Calculated properties

Task: estimate the r2SCAN result for the ZrInAl (001) surface (space group I4_1/amd, #141).
Answer: molecular NH3 adsorption energy (DFT, r2SCAN) -1.02 eV

Task: estimate the r2SCAN result for the SrCu2Ga (0001) surface (space group R-3m, #166).
Answer: molecular NH3 adsorption energy (DFT, r2SCAN) -0.63 eV

Task: estimate the r2SCAN result for the La3Sn (111) surface (space group Pm-3m, #221).
Answer: molecular NH3 adsorption energy (DFT, r2SCAN) -0.69 eV

Task: estimate the r2SCAN result for the Th2Co2Tl (201) surface (space group P4/mbm, #127).
Answer: molecular NH3 adsorption energy (DFT, r2SCAN) -0.82 eV

Q: What does r2SCAN give for the La2Au3In5 (100) surface (space group Cmc2_1, #36)?
A: The molecular NH3 adsorption energy (DFT, r2SCAN) is -1.05 eV.

Task: estimate the r2SCAN result for the CaNiIn4 (001) surface (space group Pmma, #51).
Answer: molecular NH3 adsorption energy (DFT, r2SCAN) -0.92 eV

Task: estimate the r2SCAN result for the (20-1) surface of Na2ZnGe3 (space group Cm).
Answer: molecular NH3 adsorption energy (DFT, r2SCAN) -0.49 eV

Q: What does r2SCAN give for the Sc3Ge4 (010) surface (space group Cmcm, #63)?
A: The molecular NH3 adsorption energy (DFT, r2SCAN) is -1.19 eV.

Task: estimate the r2SCAN result for the PbLaO (102) surface (space group P4/nmm, #129).
Answer: molecular NH3 adsorption energy (DFT, r2SCAN) -0.85 eV

Q: What does r2SCAN give for the Hf3AlN (130) surface (space group Cmcm, #63)?
A: The molecular NH3 adsorption energy (DFT, r2SCAN) is -1.26 eV.

Task: estimate the r2SCAN result for the V2Al5Ge5 (001) surface (space group Cmcm, #63).
Answer: molecular NH3 adsorption energy (DFT, r2SCAN) -0.98 eV

Q: What does r2SCAN give for the (001) surface of KBa2O (space group Cmme)?
A: The molecular NH3 adsorption energy (DFT, r2SCAN) is -0.52 eV.